DFT results

With ωB97M-V//r2SCAN+rVV10, we obtain for the reaction N-H* + AlCl3 → N-AlCl2* + HCl (first ligand exchange) on α-cristobalite SiO2(101) with 4.9 NH2/nm² (1.63 nm² cell) (remark: r2SCAN+rVV10 missed its lab check on barriers; a higher saddle may lie on the way; the surface is metastable, as it has a lower form) an Ea (relative to the adsorbed state) of 1.18 eV, an ETS − E(separated reactants) of -1.13 eV, a reverse barrier from the adsorbed products of 0.16 eV and an overall kinetic barrier for reaction and desorption (largest cumulative climb between any state and a later one) of 1.39 eV.
Calculations on the reaction N-[C6H12BO2]* + MoCl5 → N-MoCl4* + [C6H12BO2]Cl at a full inhibitor layer of pinacolborane (bound by HBpin + H* → BC6H12O2* + H2; 1.7 per nm²) on amorphous Si3N4 with 4.3 NH2 and 4.3 NH per nm² (1.16 nm² cell) with HSE06-D3(BJ)//r2SCAN+rVV10 (remark: not checked against measurements; its edge-sharing tetrahedra may be unusually reactive; its electronic state is in doubt; one patch of a glass that a learned potential made; the slab has a lower form) yield an activation energy Ea referenced to the adsorbed state of 2.03 eV.
With rev-vdW-DF2//r2SCAN+rVV10, we obtain for the reaction O-H* + Mo(MeCp)(CO)2(NO) → O-Mo(CO)2(NO)* + MeCpH (Mo(MeCp)(CO)2(NO) = dicarbonyl(methylcyclopentadienyl)(nitrosyl)molybdenum) on amorphous Al2O3 with 7.2 OH per nm² (1.11 nm² cell) (remark: r2SCAN+rVV10 missed its lab check on barriers; a higher saddle may lie on the way; crowded by its periodic images; one patch of a glass that a learned potential made; the slab has a lower form) an activation energy Ea referenced to the adsorbed state of 1.24 eV and an energy of the transition state with respect to the separated reactants of 0.30 eV.
Calculations on the reaction Si-H* + BCl3 → Si-Cl* + BHCl2 on dimerized Si(100)-(2×1) surface saturated with one H atom per dimer atom (1.18 nm² cell) with HSE06-D3(BJ)//r2SCAN+rVV10 (remark: r2SCAN+rVV10 missed its lab check on barriers) yield an activation energy Ea referenced to the adsorbed state of 0.54 eV and an energy of the transition state with respect to the separated reactants of 0.19 eV.
Calculations on the reaction OH* + aniline → NHPh* + H2O (surface group's replacement) on hydroxylated monoclinic HfO2(-111) with 2.3 terminal and 2.3 bridging OH/nm² (1.31 nm² cell) with r2SCAN+rVV10 (remark: not checked against measurements; a higher saddle may lie on the way; the barrier may be largely the molecule's release from another site) yield an Ea (relative to the adsorbed state) of 1.06 eV, an ETS − E(separated reactants) of -0.52 eV, a reverse barrier from the adsorbed products of 0.48 eV and an overall kinetic barrier for reaction and desorption (largest cumulative climb between any state and a later one) of 1.77 eV.
Calculations on the reaction Si-H* + SiH2Cl2 → Si-SiH2Cl* + HCl (ligand exchange on a hydrogen-ended surface) on dimerized Si0.5Ge0.5(100)-2×1 with one H adsorbed at each end of every dimer (1.22 nm² cell) with ωB97M-V//r2SCAN+rVV10 (remark: not checked against measurements; one random arrangement of the alloy) yield an Ea (relative to the adsorbed state) of 2.10 eV, an ETS − E(separated reactants) of 1.74 eV, a reverse barrier from the adsorbed products of 1.32 eV and an overall kinetic barrier for reaction and desorption (largest cumulative climb between any state and a later one) of 2.10 eV.
Calculations on the reaction PH2C(CH3)3(g) → PHC(CH3)3* + H* (dissociative adsorption) at the two atoms of one dimer (bare Ge and bare Ge) on otherwise H-covered Ge(001)-2×1 (2.56 nm² cell) with HSE06-D3(BJ)//r2SCAN+rVV10 (remark: r2SCAN+rVV10 missed its lab check on barriers) yield an Ea (relative to the adsorbed state) of 0.91 eV, an ETS − E(separated reactants) of -0.75 eV and a reverse barrier of 1.28 eV.
Calculations on the reaction CF3C2H4SH → C3H4F3S* + H* (by S-H scission, with the H going to the surface's N) on clean TiN(100) surface (1.16 nm² cell) with r2SCAN+rVV10 (remark: this method missed its lab check on barriers) yield an activation energy Ea referenced to the adsorbed state of 0.16 eV and an energy of the transition state with respect to the separated reactants of -0.83 eV.
With r2SCAN+rVV10, we obtain for the reaction C2H5O* → C2H4O + H* at a full inhibitor layer of ethanol (bound by EtOH → C2H5O* + ½ H2; 4.2 per nm²) on Pt(111) (clean surface) (1.67 nm² cell) (remark: this method missed its lab check on layers' densities and losses; other bonds change too) a barrier height of 0.96 eV, a heat of reaction at the DFT energy level (ΔE), to adsorbed products of 0.82 eV, a reaction energy after desorption of the gaseous product of 1.56 eV and a product desorption energy of 0.74 eV.
Calculations on the reaction PhSH → SPh* + H* (by S-H scission; PhSH = benzenethiol) on bare Ru(0001) (1.01 nm² cell) with r2SCAN+rVV10 (remark: this method missed its lab check on barriers; the saddle may be that of another motion) yield an activation energy Ea referenced to the adsorbed state of 0.26 eV and an energy of the transition state with respect to the separated reactants of -3.39 eV.
With RPBE//r2SCAN+rVV10, we obtain for the etch step *AlF + *F → AlF2(g) (the Al is an adatom, and takes F from the terrace) on Al(111) with 8.2 F/nm² on the terrace (1.10 nm² cell) (remark: not checked against measurements; other bonds change too) an activation barrier relative to the initial state of 0.07 eV and a reverse barrier from the adsorbed products of 0.60 eV.
With optB88-vdW//r2SCAN+rVV10, we obtain for the reaction RuCpEt(CO)2 → C9H9O2Ru* + H* (by C-H scission; RuCpEt(CO)2 = dicarbonyl(cyclopentadienyl)(ethyl)ruthenium) on W(110) (clean surface) (1.13 nm² cell) (remark: r2SCAN+rVV10 missed its lab check on barriers) an activation energy Ea referenced to the adsorbed state of 0.21 eV and an energy of the transition state with respect to the separated reactants of -3.43 eV.
With rev-vdW-DF2//r2SCAN+rVV10, we obtain for the reaction O-GaMe2* + N2O → O-GaMe(OMe)* + N2 (oxidant's insertion; following O-H* + GaMe3 → O-GaMe2* + CH4; the grafted Ga is bonded to one O and one OH of the surface) on hydroxylated β-Ga2O3(010) with a terminal-OH coverage of 5.8 per nm² and a bridging-OH coverage of 5.8 per nm² (1.37 nm² cell) (remark: not checked against measurements) an Ea (relative to the adsorbed state) of 1.98 eV, an ETS − E(separated reactants) of 1.69 eV, a reverse barrier from the adsorbed products of 4.53 eV and an overall kinetic barrier for reaction and desorption (largest cumulative climb between any state and a later one) of 1.98 eV.
Calculations on the reaction O-H* + O-TiCl3* → (O)2TiCl2* + HCl (later ligand exchange; following O-H* + TiCl4 → O-TiCl3* + HCl; the grafted Ti is bonded to one O and one OH of the surface) on hydroxylated anatase TiO2(001), with 4.7 terminal OH per nm² (1.28 nm² cell) with rev-vdW-DF2//r2SCAN+rVV10 (remark: r2SCAN+rVV10 missed its lab check on barriers) yield a forward activation energy of 0.38 eV, a reverse barrier from the adsorbed products of 0.34 eV and an overall kinetic barrier for reaction and desorption (largest cumulative climb between any state and a later one) of 0.38 eV.
Calculations on the reaction Si-O + H2O → Si-OH + H-O of one molecule with one Si-O bond in non-crystalline CaMgSi2O6 (at one 1.7 Å bond picked for a low transition state, with the attacked Si bonded to 5 O, and the leaving O to 2 Si at an angle of 126° to the bond) with r2SCAN on r2SCAN+rVV10 geometries (remark: barely checked against measurements; a learned potential made the glass; other bonds change too; probably about 0.2 eV too low, to judge by coupled cluster on molecules; the search is unsure in glasses with a metal; includes the molecule's move from another atom, where it may react more easily) yield an Ea (from the molecule's lowest state next to the bond) of 0.40 eV.
With PBE0-D3(BJ) on r2SCAN+rVV10 geometries, we obtain for the reaction In-O + H2O → In-OH + H-O of one molecule with one In-O bond in amorphous InGaZnO4 (at one 2.27 Å bond picked as typical, with the attacked In bonded to 6 O, and the leaving O to 2 Ga, 1 Zn and 1 In at angles of 95°, 96° and 96° to the bond) (remark: barely checked against measurements; a learned potential made the glass; other bonds change too; probably about 0.2 eV too low, to judge by coupled cluster on molecules; the search is unsure in glasses with a metal; includes the molecule's move from another atom, where it may react more easily; the attacked bond doesn't fully break; a higher saddle may lie on the way) an Ea (from the molecule's lowest state next to the bond) of 1.05 eV.
With HSE06-D3(BJ)//r2SCAN+rVV10, we obtain for the etch step (*C)3Si(OH) + HF(g) → (*C)2SiF(OH) + *CH (HF breaking the Si-C back bond) on OH-covered 4H-SiC(0001) (one OH on each outermost Si) (0.98 nm² cell) (remark: r2SCAN+rVV10 missed its lab check on barriers; on the hexagonally stacked one of this polytype's two terraces) a forward barrier from the adsorbed state of 3.58 eV, an energy of the transition state with respect to the infinitely separated reactants of 3.10 eV and a reverse barrier of 1.54 eV.
Calculations on the etch step ClF3(g) → ClF2 (near the surface, with no covalent bond to it) + F (on 1 B), where the ClF2 is held as an anion (ClF3 breaking its Cl-F bond) on monolayer h-BN (1.35 nm² cell) with rev-vdW-DF2//r2SCAN+rVV10 (remark: not checked against measurements; a spin crossing wasn't calculated; its electronic state is in doubt) yield a forward barrier from the adsorbed state of 0.56 eV, an energy of the transition state with respect to the infinitely separated reactants of 0.12 eV, a reverse barrier of 0.37 eV and an effective activation energy Ea,eff (greatest rise from any state to any later state) of 0.56 eV.
Calculations on the etch step Cl2(g) → 2 Cl (each on 1 Al and 2 Ru) (Cl2 breaking its Cl-Cl bond) on clean RuAl(110) surface (1.00 nm² cell) with r2SCAN+rVV10 (remark: not checked against measurements; no saddle was found; r2SCAN+rVV10's magnetism here may be an artefact) yield an activation barrier relative to the initial state of 0.00 eV.
Calculations on the reaction Hacac → acac* + H* (by O-H scission; Hacac = acetylacetone (enol)) on non-crystalline Ta2O5 with 4.7 surface OH groups per square nanometer (1.27 nm² cell) with optB88-vdW//r2SCAN+rVV10 (remark: r2SCAN+rVV10 missed its lab check on barriers; one patch of a glass that a learned potential made; the slab has a lower form) yield an activation energy Ea referenced to the adsorbed state of 0.22 eV and an energy of the transition state with respect to the separated reactants of -1.23 eV.
With ωB97M-V//r2SCAN+rVV10, we obtain for the reaction Mg(C5H5)2(g) → MgC5H5* + C5H5* (dissociative adsorption; MgC5H5 goes to the In atom and C5H5 to the P atom) at two top atoms that surface each other across a trough (bare In and bare P) on clean (110) face of InP (1.47 nm² cell) (remark: r2SCAN+rVV10 missed its lab check on barriers; a lower path may exist) a forward barrier from an intermediate state of 1.73 eV, an ETS − E(separated reactants) of 0.47 eV, a reverse barrier from an intermediate of 0.32 eV and a ΔE‡_overall, largest rise from any state to a subsequent one of 1.73 eV.
Calculations on the reaction Si-C + H2O → Si-OH + H-C of one molecule with one Si-C bond in amorphous SiBCN containing 8 atomic percent hydrogen (modeled as Si28B24N54C8H10) (at the bond with the lowest transition state found) with rev-vdW-DF2 on r2SCAN+rVV10 geometries (remark: barely checked against measurements; the glass is a bond-switching model; this glass's gap and easiest reactions may be those of defects; probably about 0.2 eV too low, to judge by coupled cluster on molecules; the molecule may have easier ways to react; a higher saddle may lie on the way) yield an Ea (from the molecule's lowest state next to the bond) of 0.51 eV.
With RPBE//r2SCAN+rVV10, we obtain for the reaction SiH4(g) → SiH3* + H* (dissociative adsorption; SiH3 goes to the N atom and H to the Al atom) at two bonded surface atoms (bare Al and bare N) on clean AlN(10-10) (1.23 nm² cell) (remark: r2SCAN+rVV10 missed its lab check on barriers) an Ea (relative to the adsorbed state) of 0.10 eV, an ETS − E(separated reactants) of 0.03 eV and a reverse barrier of 1.77 eV.
With rev-vdW-DF2//r2SCAN+rVV10, we obtain for the reaction MoCl5 → MoCl4* + Cl* at a full inhibitor layer of butylphosphonic acid (bound by BuPO3H2 → PC4H10O3* + ½ H2; 5.9 per nm²), less one molecule per cell, on Mo(110) (clean surface) (1.54 nm² cell) (remark: not checked against measurements; an unconfirmed saddle; the adsorbed precursor is ionized, so this holds only at about one per cell; the inhibitors move aside, over an unknown barrier; the reference layer relaxed to a lower form) an activation energy Ea referenced to the adsorbed state of 1.41 eV.